Relaxed structures from a DFT study of interstitial O near the interface of amorphous HfO2 on amorphous In2O3

They can include metastable forms and reference structures, such as a clean host or a free molecule. Learned potentials proposed many of the starting structures, and made any amorphous part.

A periodic cell (Hf40In52O159), relaxed in r2SCAN:
251
Lattice="11 0 0 0 11 0 0 0 26.2338" pbc="T T T"
O 10.871 9.406 0.089
Hf 7.755 8.12 0.228
O 9.527 7.076 0.257
O 5.886 9.463 0.259
O 0.069 4.545 0.387
Hf 5.569 5.491 0.365
In 9.916 0.241 0.636
In 1.843 5.71 0.578
O 3.915 6.479 0.622
O 1.061 0.717 0.706
O 7.815 0.816 0.753
O 2.762 3.689 1.052
O 2.885 9.52 1.333
In 5.774 0.32 1.41
In 0.81 2.9 1.473
O 3.817 1.256 1.649
In 4.511 8.268 1.607
O 6.516 7.188 1.706
O 8.676 9.263 1.724
O 9.94 2.002 1.923
In 10.685 8.286 1.992
In 7.964 2.842 2.064
O 5.613 4.564 2.125
O 1.438 7.16 2.141
In 2.172 0.116 2.517
O 6.15 1.962 2.673
In 4.228 3.028 2.751
O 1.009 4.673 2.94
O 8.265 4.69 3.062
O 0.21 10.138 3.139
O 5.608 10.022 3.177
O 1.402 1.906 3.348
In 7.498 9.086 3.381
In 6.491 5.881 3.512
O 4.307 7.358 3.527
In 10.164 5.282 3.668
In 2.366 6.374 3.818
O 9.994 7.398 3.804
In 10.314 1.373 3.933
O 8.275 1.937 4.12
O 3.516 4.443 4.219
In 6.365 0.892 4.603
O 7.152 7.508 4.579
O 2.704 10.5 4.553
O 4.386 1.929 4.683
In 1.587 3.55 4.71
O 10.444 3.361 4.819
In 4.238 8.969 4.919
O 7.882 10.373 4.96
In 0.811 9.546 5.094
O 2.244 7.988 5.312
In 8.312 3.51 5.546
O 6.428 4.93 5.454
O 1.269 5.54 5.583
O 10.713 0.419 5.725
O 9.226 5.424 5.713
In 8.964 7.452 5.718
In 4.812 3.644 5.859
In 3.226 0.805 6.171
O 5.117 10.61 6.183
O 6.71 2.312 6.259
O 1.857 2.493 6.48
O 10.369 8.844 6.509
O 4.613 7.848 6.708
In 8.992 10.501 6.684
In 10.761 4.866 7.039
In 2.629 6.667 7.017
In 6.024 6.273 7.172
O 7.58 7.841 7.233
O 4.183 5.13 7.259
O 9.632 3.028 7.439
In 0.332 1.523 7.548
O 4.227 2.267 7.502
O 1.886 10.82 7.615
In 6.015 1.296 7.915
In 5.739 9.257 7.932
O 1.579 4.959 8.134
O 7.411 10.699 8.097
O 10.086 6.416 8.303
O 10.124 0.047 8.42
In 2.971 3.544 8.563
O 7.292 5.079 8.591
O 1.703 7.64 8.595
In 0.376 9.216 8.591
O 4.705 10.878 9.031
In 8.273 7.092 9.114
O 5.955 7.557 9.154
In 8.698 3.422 9.335
O 1.511 2.095 9.367
In 2.665 0.278 9.612
O 6.633 2.314 9.637
In 0.713 6.006 9.706
O 9.561 8.805 9.703
O 10.467 4.289 9.946
In 8.617 10.745 10.014
O 4.061 4.148 10.183
In 6.048 4.432 10.185
O 1.345 9.925 10.445
O 9.335 1.736 10.633
O 6.685 9.952 10.834
In 5.572 0.747 10.897
In 0.352 2.811 11.077
O 7.939 7.23 11.211
In 5.716 7.946 11.204
O 3.595 1.1 11.336
O 7.863 4.214 11.266
O 3.597 7.394 11.279
O 0.473 7.095 11.435
O 1.695 4.667 11.491
O 5.76 5.834 11.761
In 9.702 8.224 11.792
In 3.67 5.377 11.95
In 2.004 8.553 11.866
O 9.016 10.234 12.103
In 8.284 2.537 12.401
O 6.724 1.155 12.525
O 0.959 1.554 12.74
O 10.232 3.646 12.839
In 7.705 5.763 12.766
In 0.259 5.441 12.897
In 3.03 2.232 13.025
O 4.457 3.682 13.117
O 5.849 8.677 13.207
O 0.208 9.01 13.239
In 7.211 10.243 13.28
O 9.534 6.75 13.398
In 10.488 10.959 13.351
O 3.104 9.064 13.555
O 9.273 1.563 14.005
O 7.234 3.57 14.092
O 1.607 3.914 14.197
O 4.018 6.075 14.158
O 3.661 0.999 14.562
Hf 0.124 2.646 14.611
O 6.766 6.069 14.591
O 0.845 6.432 14.638
Hf 4.525 8.099 14.715
Hf 5.407 4.372 14.781
O 8.832 9.298 14.804
In 2.234 10.434 14.827
Hf 10.459 7.934 15.027
O 0.502 0.549 15.136
O 6.937 0.384 15.152
Hf 2.446 5.51 15.503
Hf 7.942 2.281 15.572
O 9.689 3.697 15.606
O 1.111 8.834 15.714
O 3.6 3.881 15.914
O 6.127 8.437 15.879
Hf 4.952 0.654 16.137
O 3.854 9.776 16.055
O 5.911 2.663 16.187
O 9.29 6.577 16.249
O 3.323 7.207 16.286
Hf 7.177 6.905 16.448
O 9.139 0.978 16.587
O 0.889 2.476 16.587
Hf 8.158 10.182 16.566
O 5.699 5.424 16.691
O 10.157 9.751 17.18
Hf 9.403 4.783 17.261
Hf 2.284 8.55 17.344
Hf 0.078 0.743 17.419
O 8.025 3.301 17.431
O 1.734 5.119 17.35
O 3.705 1.269 17.55
O 6.232 10.74 17.455
Hf 2.558 3.162 17.621
O 7.944 8.435 17.721
O 1.647 10.469 17.786
Hf 6.233 4.055 17.978
O 0.669 7.55 18.149
O 7.666 5.671 18.228
O 4.389 3.515 18.537
O 10.604 4.522 18.776
O 1.506 1.687 18.945
Hf 10.007 8.69 18.918
O 8.372 10.474 18.866
O 10.074 1.609 19.028
O 3.314 9.035 19.065
Hf 6.525 9.701 19.117
Hf 2.994 0.173 19.24
O 5.857 7.838 19.343
Hf 1.191 5.907 19.388
O 2.105 3.943 19.604
O 3.139 6.279 19.638
O 9.024 7.262 19.918
O 4.969 10.802 19.899
Hf 0.231 2.99 20.074
O 6.132 4.511 20.063
Hf 7.14 6.431 20.216
O 10.471 10.049 20.311
Hf 8.896 0.658 20.41
Hf 4.078 3.75 20.501
Hf 4.022 7.724 20.51
O 7.161 1.832 20.611
O 0.448 7.586 20.652
O 3.652 1.765 20.756
O 2.176 10.638 21.022
O 7.069 10.212 21.093
O 0.279 5.024 21.162
O 9.578 2.544 21.311
O 8.434 5.161 21.287
O 5.466 6.686 21.509
Hf 5.605 0.799 21.554
Hf 7.437 3.525 21.831
Hf 9.881 6.616 21.824
Hf 0.835 9.316 21.842
O 1.121 2.639 21.937
O 3.168 4.725 22.012
O 7.787 7.586 22.008
O 2.78 8.104 22.049
O 5.351 2.906 22.12
O 9.069 0.215 22.366
Hf 2.425 1.118 22.522
O 9.969 8.588 22.678
O 0.554 0.313 22.785
O 4.248 0.097 22.877
Hf 8.01 9.56 22.885
Hf 1.272 4.499 23.017
Hf 10.191 1.776 23.179
O 6.464 4.774 23.213
O 0.621 6.476 23.259
Hf 6.483 6.78 23.395
O 8.18 2.727 23.487
O 6.783 0.276 23.602
Hf 4.433 4.35 23.611
O 6.147 8.808 23.646
O 3.071 2.706 23.846
O 9.194 6.28 23.895
O 1.121 8.976 23.884
O 10.744 3.621 23.985
O 4.556 6.403 23.967
Hf 2.642 7.295 23.965
O 2.113 0.304 24.446
O 2.481 5.204 24.525
Hf 5.108 10.281 24.575
Hf 10.461 7.866 24.684
O 8.581 9.003 24.83
O 3.571 8.871 24.881
O 9.478 1.095 24.986
Hf 7.514 1.72 25.12
O 3.259 0.332 25.354
In 9.446 4.753 25.35
O 5.011 3.915 25.521
O 6.871 6.559 25.45
O 5.548 1.15 25.639
O 1.379 7.449 25.663
Hf 1.859 9.738 25.796
In 3.624 2.318 25.925
O 7.912 3.544 26.192

A periodic cell (Hf40In52O159), relaxed in r2SCAN:
251
Lattice="11 0 0 0 11 0 0 0 26.2338" pbc="T T T"
O 10.876 9.475 -0.001
Hf 7.717 8.131 0.202
O 5.855 9.434 0.215
Hf 5.571 5.53 0.327
O 9.527 7.12 0.254
O 0.056 4.481 0.375
In 1.812 5.646 0.544
O 3.863 6.459 0.528
In 9.849 0.242 0.585
O 1.036 0.798 0.619
O 7.791 0.873 0.664
O 3.958 0.903 1.048
O 2.782 3.572 1.031
O 2.621 9.569 1.175
In 5.928 0.272 1.341
In 4.278 8.333 1.381
In 0.773 2.854 1.498
O 6.49 7.178 1.625
O 8.639 9.328 1.658
O 9.856 1.96 1.917
In 10.675 8.252 1.891
In 7.909 2.913 2.009
O 5.586 4.651 2.112
O 1.409 7.106 2.095
O 3.552 1.171 2.405
O 6.052 2.034 2.516
In 1.865 10.981 2.558
In 4.214 3.158 2.745
O 0.982 4.627 2.913
O 8.282 4.778 2.937
O 0.08 10.02 3.164
O 5.693 10.192 3.208
O 1.179 1.848 3.402
In 6.56 5.946 3.447
O 4.183 7.56 3.363
In 7.533 9.181 3.375
In 10.155 5.301 3.667
O 9.935 7.408 3.747
In 2.34 6.408 3.799
In 10.135 1.429 3.982
O 8.124 2.083 4.077
O 3.458 4.522 4.224
In 6.285 0.959 4.544
O 7.098 7.598 4.54
O 2.598 10.507 4.613
O 4.367 2.032 4.718
In 1.524 3.539 4.69
O 10.352 3.407 4.847
In 4.194 9.027 4.871
O 7.932 10.502 4.922
In 0.749 9.547 5.147
O 2.2 7.98 5.304
O 6.395 4.998 5.415
O 1.19 5.544 5.548
In 8.243 3.573 5.6
O 10.644 0.451 5.737
O 9.166 5.476 5.709
In 8.92 7.496 5.674
In 4.782 3.714 5.879
In 3.184 0.854 6.167
O 5.07 10.656 6.16
O 6.667 2.359 6.276
O 1.809 2.528 6.478
O 10.316 8.857 6.529
O 4.583 7.892 6.657
In 8.942 10.517 6.71
In 10.718 4.911 7.029
In 2.584 6.697 7.006
In 5.997 6.332 7.161
O 7.556 7.893 7.206
O 4.157 5.187 7.27
O 4.179 2.309 7.519
O 9.596 3.077 7.464
In 0.289 1.558 7.555
O 1.842 10.864 7.638
In 5.974 1.341 7.92
In 5.679 9.307 7.898
O 1.545 5.006 8.13
O 7.362 10.733 8.108
O 10.055 6.44 8.314
O 10.086 0.083 8.434
In 2.929 3.587 8.576
O 7.256 5.124 8.591
O 1.671 7.681 8.589
In 0.354 9.264 8.623
O 4.674 10.917 9.036
In 8.249 7.149 9.099
O 5.921 7.617 9.125
O 1.475 2.141 9.379
In 8.677 3.473 9.365
In 2.636 0.327 9.626
O 6.603 2.354 9.643
In 0.682 6.052 9.716
O 9.54 8.837 9.71
O 10.438 4.346 9.983
In 8.594 10.786 10.02
O 4.023 4.174 10.197
In 6.014 4.463 10.183
O 1.325 9.969 10.474
O 9.314 1.787 10.649
In 5.555 0.792 10.903
O 6.66 9.988 10.864
In 0.338 2.87 11.098
O 7.906 7.288 11.193
In 5.668 7.984 11.18
O 7.822 4.248 11.296
O 3.56 7.42 11.257
O 3.579 1.126 11.353
O 1.659 4.724 11.525
O 0.45 7.144 11.45
O 5.725 5.878 11.737
In 9.677 8.254 11.823
In 1.988 8.584 11.884
In 3.644 5.409 11.966
O 9.032 10.273 12.071
In 8.271 2.574 12.433
O 6.723 1.178 12.525
O 0.958 1.586 12.74
In 7.667 5.841 12.745
O 10.226 3.676 12.871
In 0.219 5.503 12.944
In 3.033 2.25 13.051
O 4.464 3.697 13.114
O 5.837 8.659 13.198
In 7.198 10.241 13.233
O 0.208 9.04 13.294
In 10.501 10.991 13.319
O 9.497 6.777 13.408
O 3.133 9.079 13.553
O 9.278 1.567 14.012
O 7.223 3.515 14.16
O 1.613 3.929 14.211
O 3.981 6.089 14.153
O 3.663 1.02 14.6
Hf 0.13 2.657 14.601
O 6.711 6.043 14.575
O 0.791 6.44 14.731
Hf 4.534 8.096 14.72
O 8.75 9.289 14.675
Hf 5.406 4.334 14.798
In 2.26 10.439 14.829
O 6.913 0.365 15.142
O 0.513 0.549 15.13
Hf 10.457 8.039 15.127
Hf 2.439 5.518 15.514
Hf 7.952 2.224 15.605
O 9.699 3.656 15.639
O 1.224 8.83 15.715
O 3.607 3.869 15.919
O 6.178 8.44 15.851
O 3.878 9.763 16.081
Hf 4.947 0.634 16.183
O 5.916 2.621 16.241
O 9.25 6.552 16.258
O 3.36 7.186 16.33
Hf 7.165 6.853 16.437
Hf 8.105 10.092 16.476
O 9.158 0.853 16.574
O 0.913 2.458 16.59
O 5.714 5.374 16.702
O 10.078 9.399 16.883
Hf 9.415 4.76 17.276
Hf 0.111 0.767 17.381
O 1.753 5.071 17.359
Hf 2.299 8.533 17.382
O 8.058 3.249 17.46
O 6.272 10.739 17.467
O 3.687 1.186 17.616
Hf 2.59 3.137 17.634
O 7.864 8.383 17.746
O 1.553 10.429 17.856
Hf 6.263 4.004 17.991
O 0.679 7.501 18.119
O 7.672 5.633 18.233
O 4.423 3.455 18.541
O 10.629 4.469 18.773
Hf 9.944 8.634 18.791
O 8.511 10.393 18.785
O 1.523 1.685 18.937
O 10.108 1.568 19.01
Hf 6.597 9.678 19.1
O 3.192 9.058 19.197
Hf 2.954 0.165 19.354
Hf 1.231 5.844 19.356
O 5.855 7.843 19.351
O 2.156 3.909 19.62
O 3.165 6.302 19.552
O 9.092 7.202 19.885
O 4.994 10.723 19.894
Hf 0.263 2.94 20.103
O 6.161 4.48 20.069
Hf 7.175 6.417 20.196
O 10.532 9.902 20.227
Hf 8.972 0.6 20.394
O 7.233 1.799 20.547
Hf 4.115 3.665 20.507
Hf 4.051 7.688 20.508
O 0.544 7.429 20.644
O 3.687 1.706 20.767
O 7.231 10.23 21.018
O 0.316 4.923 21.163
O 1.951 10.751 21.19
O 9.605 2.497 21.3
O 8.467 5.142 21.259
Hf 5.673 0.773 21.516
O 5.515 6.672 21.498
Hf 0.879 9.1 21.728
Hf 7.481 3.496 21.778
Hf 9.935 6.536 21.823
O 1.116 2.479 21.961
O 3.237 4.753 21.95
O 7.843 7.598 21.976
O 5.411 2.855 22.12
O 2.82 8.076 22.057
O 9.367 0.125 22.337
O 10.051 8.531 22.634
O 4.284 10.914 22.687
Hf 2.495 1.056 22.78
Hf 8.08 9.571 22.856
Hf 1.356 4.456 22.99
Hf 10.268 1.8 23.239
O 6.499 4.801 23.155
O 0.69 6.464 23.189
O 6.835 0.314 23.417
Hf 6.53 6.821 23.361
O 8.246 2.789 23.458
Hf 4.491 4.436 23.569
O 6.178 8.844 23.596
O 3.039 2.843 23.742
O 0.832 0.608 23.784
O 1.191 9.037 23.837
O 9.244 6.281 23.883
O 10.785 3.673 23.962
O 4.596 6.46 23.96
Hf 2.649 7.32 24.024
O 2.536 5.222 24.498
Hf 5.05 10.317 24.488
Hf 10.497 7.876 24.677
O 3.141 0.437 24.799
O 8.585 8.997 24.782
O 9.403 1.123 24.968
Hf 7.481 1.794 25.035
O 3.545 8.922 24.972
In 9.458 4.753 25.323
O 5.567 1.133 25.432
O 6.902 6.553 25.401
O 5.023 3.927 25.475
O 1.277 7.326 25.602
Hf 1.805 10.109 25.575
In 3.611 2.308 25.744
O 7.883 3.592 26.144

A periodic cell (Hf40In52O159), relaxed in r2SCAN:
251
Lattice="11 0 0 0 11 0 0 0 26.2338" pbc="T T T"
Hf 5.561 5.531 0.322
O 9.677 7.078 0.29
Hf 7.868 7.947 0.259
O 10.915 4.537 0.415
O 3.828 6.42 0.446
O 0.961 0.88 0.544
In 1.754 5.62 0.525
O 5.165 9.62 0.588
In 9.761 0.198 0.678
O 7.667 0.874 0.809
O 2.657 3.676 0.98
O 2.538 9.772 1.081
In 0.693 2.88 1.382
In 5.658 0.482 1.489
In 3.705 8.167 1.487
O 3.71 1.341 1.625
O 6.561 7.108 1.578
O 8.688 9.318 1.668
O 9.843 1.966 1.929
In 10.812 8.357 1.878
In 7.899 2.9 2.052
O 5.486 4.675 2.11
O 1.683 7.31 2.054
In 2.048 0.227 2.461
O 6.052 2.139 2.694
In 4.125 3.14 2.719
O 0.999 4.848 2.895
O 8.201 4.761 3.031
O 0.177 10.201 3.075
O 1.305 2.01 3.29
In 7.471 9.286 3.315
O 5.635 10.298 3.346
In 6.438 5.996 3.441
O 4.25 7.509 3.424
In 10.104 5.351 3.587
O 10.146 7.468 3.725
In 2.313 6.438 3.86
In 10.222 1.459 3.954
O 8.196 2.054 4.128
O 3.452 4.545 4.212
O 7.204 7.631 4.43
O 2.663 10.591 4.493
In 6.316 1.008 4.624
O 4.304 2.043 4.677
O 10.387 3.464 4.747
In 1.522 3.636 4.672
In 4.239 9.096 4.857
O 7.932 10.485 4.944
In 0.782 9.615 5.048
O 2.235 8.076 5.297
O 6.377 5.063 5.406
In 8.25 3.648 5.526
O 1.255 5.611 5.605
In 8.961 7.567 5.608
O 10.705 0.492 5.705
O 9.215 5.537 5.67
In 4.766 3.751 5.843
In 3.171 0.901 6.148
O 5.078 10.737 6.207
O 6.65 2.452 6.264
O 1.795 2.578 6.441
O 10.364 8.909 6.476
O 4.619 7.952 6.636
In 8.982 10.558 6.691
In 10.733 4.978 7.033
In 2.618 6.761 7.02
In 6.015 6.37 7.156
O 7.587 7.912 7.165
O 4.17 5.236 7.26
O 9.613 3.138 7.423
In 0.305 1.614 7.547
O 4.174 2.361 7.492
O 1.865 10.912 7.617
In 5.969 1.39 7.906
In 5.707 9.36 7.896
O 1.556 5.043 8.147
O 7.385 10.79 8.091
O 10.082 6.491 8.326
O 10.108 0.126 8.41
In 2.943 3.631 8.575
O 7.275 5.162 8.591
O 1.693 7.723 8.597
In 0.368 9.296 8.592
O 4.686 10.966 9.041
In 8.263 7.194 9.078
O 5.944 7.661 9.105
In 8.684 3.507 9.345
O 1.485 2.176 9.372
In 2.644 0.362 9.619
O 6.608 2.393 9.629
In 0.699 6.077 9.728
O 9.551 8.883 9.691
O 10.443 4.369 9.982
In 8.601 10.822 10.008
O 4.035 4.207 10.197
In 6.027 4.497 10.178
O 1.333 9.997 10.454
O 9.312 1.819 10.633
In 5.558 0.827 10.899
O 6.658 10.014 10.852
In 0.337 2.888 11.1
O 7.915 7.319 11.177
O 3.562 7.441 11.244
In 5.669 8.015 11.166
O 7.825 4.276 11.302
O 3.579 1.153 11.358
O 1.661 4.744 11.535
O 0.455 7.167 11.454
O 5.728 5.913 11.729
In 9.683 8.281 11.811
In 1.992 8.613 11.868
In 3.649 5.432 11.971
O 9.03 10.297 12.061
In 8.273 2.601 12.436
O 6.73 1.197 12.52
O 0.946 1.596 12.744
In 7.66 5.88 12.738
O 10.223 3.689 12.878
In 0.214 5.518 12.947
In 3.022 2.265 13.063
O 4.459 3.71 13.114
O 5.833 8.671 13.194
In 7.193 10.257 13.226
O 0.207 9.053 13.291
In 10.485 10.997 13.335
O 9.495 6.8 13.403
O 3.126 9.088 13.55
O 9.268 1.577 14.018
O 7.209 3.503 14.175
O 1.609 3.926 14.22
O 3.969 6.097 14.154
O 3.649 1.027 14.609
Hf 0.12 2.662 14.611
O 6.705 6.036 14.575
O 0.778 6.435 14.745
Hf 4.525 8.105 14.719
O 8.745 9.307 14.665
Hf 5.402 4.328 14.803
In 2.248 10.442 14.83
O 6.896 0.36 15.148
O 0.503 0.555 15.14
Hf 10.443 8.039 15.126
Hf 2.434 5.514 15.521
Hf 7.94 2.216 15.615
O 9.686 3.652 15.653
O 1.208 8.834 15.712
O 6.178 8.436 15.845
O 3.596 3.864 15.927
O 3.87 9.761 16.076
Hf 4.93 0.628 16.195
O 5.903 2.612 16.255
O 9.23 6.543 16.264
O 3.348 7.188 16.332
Hf 7.149 6.842 16.445
Hf 8.084 10.08 16.477
O 9.143 0.838 16.585
O 0.894 2.455 16.607
O 5.7 5.364 16.705
O 10.052 9.371 16.88
Hf 9.396 4.751 17.293
Hf 0.092 0.769 17.401
O 1.745 5.061 17.368
Hf 2.272 8.525 17.384
O 8.045 3.235 17.472
O 6.254 10.726 17.48
O 3.67 1.173 17.632
Hf 2.576 3.126 17.647
O 7.844 8.374 17.75
O 1.529 10.422 17.863
Hf 6.245 3.989 17.997
O 0.662 7.484 18.116
O 7.649 5.618 18.241
O 4.405 3.445 18.552
O 10.615 4.448 18.786
Hf 9.912 8.606 18.787
O 8.496 10.377 18.8
O 10.081 1.555 19.042
O 1.5 1.67 18.953
Hf 6.583 9.664 19.113
O 3.172 9.045 19.194
Hf 2.933 0.148 19.371
Hf 1.224 5.817 19.356
O 5.852 7.826 19.366
O 2.141 3.887 19.634
O 3.155 6.281 19.559
O 9.064 7.173 19.883
O 4.976 10.696 19.924
Hf 0.242 2.917 20.133
O 6.148 4.436 20.083
Hf 7.146 6.373 20.22
O 10.515 9.876 20.222
Hf 8.957 0.568 20.428
Hf 4.11 3.651 20.524
Hf 4.041 7.673 20.508
O 7.225 1.775 20.604
O 0.524 7.383 20.633
O 3.675 1.69 20.784
O 7.225 10.217 21.035
O 0.3 4.878 21.185
O 8.458 5.081 21.248
O 1.931 10.735 21.207
O 9.598 2.446 21.369
Hf 5.654 0.745 21.548
O 5.474 6.62 21.492
Hf 0.852 9.066 21.701
Hf 7.468 3.464 21.84
Hf 9.914 6.49 21.807
O 1.103 2.436 21.981
O 3.216 4.71 21.976
O 7.82 7.522 21.984
O 2.792 8.054 22.039
O 5.391 2.822 22.158
O 9.346 0.072 22.377
O 10.018 8.474 22.591
O 4.257 10.934 22.732
Hf 2.494 1.059 22.797
Hf 8.042 9.51 22.868
Hf 1.345 4.406 23.008
O 6.469 4.787 23.153
O 0.692 6.434 23.189
Hf 10.226 1.732 23.3
Hf 6.472 6.821 23.376
O 6.086 8.844 23.424
O 6.795 0.314 23.5
O 8.233 2.78 23.557
Hf 4.466 4.384 23.61
O 0.831 0.562 23.834
O 3.007 2.816 23.791
O 1.121 9.001 23.798
O 9.283 6.191 23.87
O 10.807 3.58 24.02
O 4.567 6.425 23.981
Hf 2.625 7.285 23.999
O 2.506 5.194 24.503
Hf 4.994 10.272 24.536
Hf 10.502 7.795 24.64
O 8.561 8.816 24.735
O 3.137 0.457 24.865
O 3.458 8.924 24.889
O 9.327 1.025 25.026
Hf 7.417 1.706 25.11
In 9.372 4.63 25.255
O 6.955 6.458 25.372
O 4.989 3.889 25.512
Hf 1.687 10.173 25.46
O 5.474 1.114 25.602
O 1.286 7.321 25.608
In 3.551 2.264 25.866
O 6.338 9.383 25.976
O 7.835 3.534 26.191
O 10.831 9.485 26.206

A periodic cell (Hf40In52O159, charge -2), relaxed in r2SCAN:
251
Lattice="11 0 0 0 11 0 0 0 26.2338" pbc="T T T"
Hf 7.779 8.169 0.189
Hf 5.606 5.57 0.334
O 9.66 7.21 0.264
O 10.906 4.583 0.386
In 1.793 5.598 0.395
O 3.873 6.447 0.44
O 0.914 0.93 0.556
In 9.755 0.276 0.678
O 4.369 9.936 0.666
O 7.684 1.008 0.819
O 2.64 3.694 0.978
O 1.851 9.511 1.229
In 5.677 0.317 1.411
In 0.671 2.941 1.423
In 3.545 8.234 1.406
O 3.662 1.35 1.65
O 6.619 7.143 1.567
In 10.897 8.416 1.729
O 8.781 9.415 1.652
O 9.832 2.058 1.962
In 7.839 2.891 2.012
O 1.653 7.096 2.011
O 5.518 4.66 2.119
In 2.014 0.232 2.406
O 6.019 2.04 2.653
In 4.153 3.103 2.699
O 0.885 4.721 2.938
O 8.143 4.718 3.16
O 0.049 10.352 3.166
O 1.271 1.981 3.33
In 7.572 9.317 3.28
In 6.292 6.117 3.418
O 4.245 7.482 3.363
O 5.695 10.254 3.371
In 10.066 5.438 3.529
O 10.148 7.547 3.662
In 2.34 6.378 3.804
In 10.207 1.418 3.972
O 8.177 2.011 4.093
O 3.435 4.51 4.176
O 7.172 7.689 4.41
O 2.67 10.584 4.477
In 6.316 0.988 4.606
O 4.314 2.038 4.69
In 1.503 3.587 4.661
In 4.266 9.094 4.783
O 10.341 3.457 4.939
In 0.764 9.612 5.008
O 7.97 10.46 4.976
O 2.227 8.067 5.212
In 8.116 3.773 5.264
O 6.294 5.138 5.38
In 8.931 7.643 5.547
O 1.278 5.609 5.557
O 9.187 5.615 5.623
O 10.719 0.526 5.787
In 4.745 3.752 5.836
In 3.187 0.896 6.143
O 6.665 2.513 6.241
O 5.09 10.747 6.192
O 1.835 2.595 6.462
O 10.368 8.905 6.486
O 4.596 7.973 6.608
In 9.008 10.591 6.72
In 10.726 4.871 6.844
In 2.601 6.766 6.924
O 7.579 7.938 7.143
O 4.115 5.254 7.22
In 5.973 6.391 7.176
O 4.194 2.377 7.51
In 0.323 1.65 7.593
O 9.798 3.165 7.703
O 1.893 10.94 7.654
In 6.025 1.478 7.941
In 5.692 9.422 7.855
O 1.475 5.025 8.117
O 7.408 10.84 8.11
O 1.573 7.718 8.442
O 10.127 0.136 8.467
O 9.822 6.04 8.458
In 2.93 3.667 8.554
O 7.194 5.204 8.618
In 0.436 9.418 8.571
O 4.708 10.983 9.045
In 8.198 7.273 9.06
O 5.933 7.739 9.083
O 1.505 2.194 9.406
In 8.991 3.998 9.445
In 2.702 0.405 9.648
In 0.616 6.194 9.579
O 9.644 8.808 9.644
O 6.485 2.348 9.755
In 8.63 10.898 10.027
O 4.031 4.365 10.115
In 6.05 4.406 10.202
O 1.427 9.968 10.43
O 9.382 1.93 10.63
O 10.664 4.587 10.554
O 6.678 10.027 10.872
In 5.538 0.828 10.963
In 0.389 2.732 11.193
O 3.595 7.425 11.236
O 7.943 7.36 11.166
In 5.685 8.021 11.157
O 7.897 4.314 11.305
O 3.565 1.197 11.407
O 0.614 7.077 11.44
O 5.784 5.911 11.703
In 9.777 8.243 11.755
O 1.939 4.265 11.938
In 2.045 8.609 11.888
In 3.723 5.424 11.985
O 9.095 10.268 12.006
In 8.328 2.605 12.445
O 6.809 1.179 12.521
In 7.678 5.925 12.737
In 0.246 5.393 12.823
O 0.931 1.466 12.851
O 10.249 3.593 13.012
In 2.958 2.432 13.072
O 4.596 3.691 13.116
O 5.872 8.638 13.188
O 0.244 8.993 13.246
In 7.232 10.233 13.195
O 9.551 6.767 13.341
O 3.18 9.113 13.542
In 10.411 10.885 13.483
O 9.233 1.507 14.057
O 3.989 6.089 14.147
O 7.258 3.477 14.199
O 1.615 3.81 14.439
O 3.636 1.088 14.607
O 6.738 6.017 14.581
O 0.818 6.375 14.644
O 8.827 9.339 14.614
Hf 0.114 2.575 14.689
Hf 4.55 8.1 14.727
Hf 5.452 4.299 14.817
In 2.273 10.478 14.803
O 6.888 0.309 15.147
Hf 10.495 7.953 15.09
O 0.487 0.482 15.234
Hf 2.453 5.477 15.514
Hf 7.941 2.171 15.64
O 9.673 3.571 15.716
O 1.235 8.803 15.654
O 6.233 8.427 15.819
O 3.657 3.866 15.959
O 3.895 9.756 16.04
Hf 4.929 0.627 16.175
O 9.244 6.493 16.238
O 5.915 2.586 16.256
O 3.376 7.178 16.324
Hf 7.172 6.815 16.461
Hf 8.086 10.035 16.472
O 9.133 0.787 16.612
O 0.88 2.394 16.694
O 5.725 5.356 16.722
O 10.057 9.306 16.859
Hf 9.386 4.707 17.316
O 1.754 5.029 17.352
Hf 2.27 8.504 17.356
Hf 0.086 0.712 17.458
O 8.029 3.193 17.518
O 6.252 10.715 17.485
O 3.674 1.144 17.632
Hf 2.59 3.091 17.649
O 7.856 8.346 17.742
O 1.553 10.392 17.845
Hf 6.245 3.973 18.019
O 0.673 7.444 18.06
O 7.665 5.596 18.25
O 4.419 3.389 18.571
O 10.624 4.428 18.784
Hf 9.931 8.575 18.779
O 8.503 10.348 18.8
O 1.508 1.616 19.006
O 10.066 1.564 19.053
Hf 6.578 9.655 19.116
O 3.178 9.026 19.152
Hf 1.236 5.79 19.333
O 5.852 7.809 19.318
Hf 2.947 0.119 19.394
O 3.161 6.267 19.519
O 2.153 3.86 19.617
O 9.05 7.171 19.875
O 4.966 10.63 19.986
Hf 0.254 2.893 20.147
O 6.134 4.435 20.089
O 10.572 9.886 20.149
Hf 7.137 6.375 20.23
Hf 8.929 0.583 20.426
Hf 4.123 3.611 20.544
Hf 4.04 7.665 20.468
O 7.212 1.775 20.622
O 0.516 7.365 20.563
O 3.699 1.657 20.811
O 7.229 10.216 21.019
O 0.313 4.856 21.166
O 8.455 5.072 21.226
O 1.971 10.715 21.224
O 9.592 2.451 21.376
O 5.459 6.638 21.463
Hf 5.651 0.712 21.629
Hf 0.849 9.053 21.652
Hf 9.916 6.475 21.786
Hf 7.463 3.469 21.859
O 1.116 2.417 21.978
O 3.218 4.696 21.962
O 7.78 7.53 21.958
O 2.777 8.045 21.979
O 5.396 2.826 22.182
O 9.379 0.059 22.341
O 10.019 8.454 22.497
Hf 2.523 1.033 22.844
Hf 8.024 9.536 22.86
O 4.294 10.967 22.865
Hf 1.351 4.384 22.989
O 6.461 4.82 23.147
O 0.703 6.423 23.137
Hf 10.231 1.725 23.302
Hf 6.441 6.871 23.37
O 6.865 0.364 23.454
O 6.062 8.877 23.487
O 8.241 2.839 23.581
Hf 4.471 4.396 23.619
O 1.105 9.002 23.732
O 0.817 0.555 23.831
O 3.005 2.822 23.793
O 9.292 6.157 23.824
O 4.522 6.445 23.905
Hf 2.593 7.294 23.937
O 10.827 3.569 24.014
O 2.489 5.201 24.493
Hf 10.47 7.803 24.604
O 8.577 8.703 24.58
Hf 5.002 10.192 24.794
O 3.068 0.459 24.917
O 3.38 8.896 24.876
O 9.316 1.054 25.006
Hf 7.393 1.705 25.091
In 9.36 4.622 25.225
O 6.897 6.582 25.354
Hf 1.622 10.149 25.432
O 4.959 3.952 25.523
O 5.443 1.202 25.578
O 1.271 7.353 25.577
In 3.544 2.261 25.886
O 10.694 9.583 25.979
O 6.646 9.739 26.001
O 7.782 3.616 26.18
